[ωB97X-D3(BJ)] gaseous MoFCl4, name: tetrachlorofluoromolybdenum: largest Cl-Mo-F angle = 124 degrees
[ωB97M-V//ωB97X-D3(BJ)] gas-phase dissociative electron attachment e⁻ + SiEt2Cl → SiEt2 + Cl⁻ (remark: not checked against measurements): thermochemical threshold energy at 0 K = 0.13 eV
[vdW-DF2] O3(ads) on bare β-phase Mo2N(001), coverage 0.69 × 10¹⁴ cm⁻², molecular state (remark: the surface is metastable, as it has a lower form; at best metastable, as a reacted form is lower in r2SCAN+rVV10): shortest bond from adsorbate O to surface Mo = 2.15 Å
[HSE06 on r²SCAN geometries] InGaZnO4 (amorphous), Ga atom (bonded to 4 O; 2.83 Å from the defect) at interstitial H (charge -1; as H on metal; nearest metals Ga at 1.6 Å, Zn at 2.0 Å, Ga at 2.8 Å, In at 3.0 Å and Ga at 3.3 Å) (remark: such values missed their lab check; a learned potential made the glass; usually not the lowest form at this charge; includes a lasting rearrangement of the glass): quadrupole coupling C_Q of ⁷¹Ga = -18.0 MHz
[r²SCAN+rVV10//rev-vdW-DF2] SiH3N(CH3)2* dissociation into N(CH3)2* and SiH3* on Mo(110) (remark: not checked against measurements): reaction energy (each species adsorbed separately) = -0.21 eV
[transition-state theory on PBE0-D3(BJ)] gas-phase reaction PH2(tBu) + NH3 → PH2(NH2) + isobutane (remark: not checked against measurements; the barrier from the reactants' complex may be much higher): log10 of the rate per molecule in s⁻¹ under 100 Pa of the co-reactant (200 °C) = -27.2, log10 of the rate per molecule in s⁻¹ under 100 Pa of the co-reactant (300 °C) = -22.0, log10 of the rate per molecule in s⁻¹ under 100 Pa of the co-reactant (400 °C) = -18.3
[DFT (r2SCAN)] m-hafnium oxide, V_{O}-Si_{Hf} complex, charge 0, on the O site with 3 Hf at 2.04 to 2.14 Å, atom: Hf with 6 O at 2.01 to 2.16 Å, 2.2 Å from the defect: Bader charge of Hf (ground state) = 2.60 e, change in the Bader charge of Hf (from the perfect crystal) = -0.05 e
[hybrid DFT (HSE06)] In-doped wurtzite Al0.83Sc0.17N with In on 16.7% of cation sites, zero stress, one Al32Sc8In8N48 special quasirandom structure (SQS), single-domain (remark: the same calculation in r2SCAN+rVV10 missed its lab check): piezoelectric constant d33 = 9.3 pm/V, piezoelectric constant d31 = -3.8 pm/V, piezoelectric constant d15 = -3.5 pm/V, piezoelectric constant d33,f of a clamped film (along c) = 6.04 pm/V
[r²SCAN+rVV10] substrate-free Hf0.5Zr0.5O2 film 8 cation layers thick, cut parallel to the (011) plane of the monoclinic P21/c crystal, Hf/Zr alternating plane by plane, εxx = εyy = -3%, unpassivated (remark: not checked against measurements; the k-mesh can miss a band edge): ionisation energy (face with the higher vacuum level) = 7.28 eV, ionisation energy (face with the lower vacuum level) = 7.19 eV, electron affinity (face with the higher vacuum level) = 2.95 eV, electron affinity (face with the lower vacuum level) = 2.86 eV, calculated band gap (counting any surface states) = 4.3 eV
[r²SCAN ΔSCF] tetragonal strontium titanate (I4/mcm, no. 140), V_{Ti}-V_{O} complex, charge -2, on the O site with 2 Ti at 1.96 Å and 4 Sr at 2.67 to 2.85 Å, atom: Sr with 12 O at 2.64 to 3.15 Å, 3.1 Å from the defect (remark: such values missed their lab check, which had only other elements): core-level Sr 3d binding-energy shift (relative to the perfect crystal) = 0.12 eV, initial-state part of the Sr 3d shift (relative to the perfect crystal) = 0.12 eV, final-state (screening) part of the Sr 3d shift (relative to the perfect crystal) = 0.00 eV
[RPBE on r²SCAN+rVV10 geometries] isolated Sr atom on defective free-standing ML 1T-SnS2 (one V_S, upper S sublayer) (remark: not checked against measurements; a trap on the path costs more to leave; the highest hop lies on one face, not in the crossing): barrier to pass through the sheet from where it lands (from above) = 0.78 eV, barrier to pass through the sheet from where it lands (from below) = 1.14 eV
[ωB97M-V//r²SCAN+rVV10 with a CCSD(T) cluster correction] α-cristobalite SiO2(101) with single silanols (one OH per surface Si) at 4.9 per nm², reaction O-AlMe2* + H2O + H2O → O-AlMe(OH)* + CH4 + H2O (co-reactant's ligand exchange; following O-H* + AlMe3 → O-AlMe2* + CH4; the grafted Al is bonded to one O and one OH of the surface), 1.63 nm² supercell (remark: not checked against measurements): reaction energy (from the separated reactants to the separated products) = -1.58 eV, reaction energy (from the separated reactants to the adsorbed products, before desorption) = -2.20 eV, desorption energy of both gaseous products = 0.62 eV
[transition-state theory on HSE06-D3(BJ)//r²SCAN+rVV10 with a ωB97M-V cluster correction] Si(001)-(2×1) with spectator H adatoms and a single Ge atom in the closest equivalent top-layer site without a direct bond to the reaction site, reaction SiHCl3(g) → SiHCl2* + Cl* (dissociative adsorption) at the two atoms of one dimer (bare Si and bare Si), 2.36 nm² supercell (remark: r2SCAN+rVV10 missed its lab check on barriers): log10 of the rate constant of crossing the barrier in s⁻¹ (from the adsorbed state, 800 °C) = 10.8, log10 of the rate constant of crossing the barrier in s⁻¹ (from the adsorbed state, 1000 °C) = 11.0
[DD-RSH-CAM] cubic zinc selenide, point defect Cr_{i} (remark: a lower state may be missing; less sure for a partly filled d or f shell; this method missed its lab check): transition level above valence band (+2/+1) = 1.36 eV, transition level below conduction band (+2/+1) = 1.72 eV
[DFT (r2SCAN)] cubic AlOs (Pm-3m, no. 221), bound B–vacancy pair, with the vacancy on the Os site, (remark: not checked against measurements): log10 of the vacancies per host atom needed to trap half of the B (100 °C) = -11.2, log10 of the vacancies per host atom needed to trap half of the B (400 °C) = -7.1, log10 of the vacancies per host atom needed to trap half of the B (800 °C) = -5.2
[DFT (r2SCAN)] cubic copper (Fm-3m, no. 225), point defect Nb_{Cu}: relaxation volume (216-site supercell) = 8.4 Å³, distance from the defect atom to the nearest Cu atom = 2.60 Å, Bader charge of the Nb defect atom = 1.10 e